Formula & Theory & Remark & Thermochemical threshold energy at 0 K [eV] \\
\hline
breakup of a free Hf(OH) molecule into atomic hafnium and OH⁻ on electron capture & B2GP-PLYP-D3(BJ)//ωB97X-D3(BJ) & not checked against measurements; an atom's spin-orbit lowering may be too small & 3.94 \\